ordered Hf$_{0.5}$Zr$_{0.5}$As$_{0.5}$P$_{0.5}$ [P$\bar{6}$m2, No. 187], Se$_{\mathrm{P}}$, 1 in 8 | DFT-PBEsol | substitution energy 0.76 eV
KH3Cu2S2O10 [C2/m], neutral Cu vacancy, 36-atom cell, from the pure elements | DFT-PBEsol | energy of formation 2.11 eV